We ran r2SCAN on germanium (Fd-3m) (compression ∥ [100], all other σij = 0) and found that its separation r(Ge–Ge) of the neighboring atoms pulled apart most under compression to 0% strain is 2.460 Å, its separation r(Ge–Ge) of the neighboring atoms pulled apart most under compression to 0.8% strain is 2.457 Å, its separation r(Ge–Ge) of the neighboring atoms pulled apart most under compression to 2% strain is 2.453 Å, its separation r(Ge–Ge) of the neighboring atoms pulled apart most under compression to 4% strain is 2.446 Å, its separation r(Ge–Ge) of the neighboring atoms pulled apart most under compression to 6% strain is 2.442 Å and its separation r(Ge–Ge) of the neighboring atoms pulled apart most under compression to 8% strain is 2.438 Å.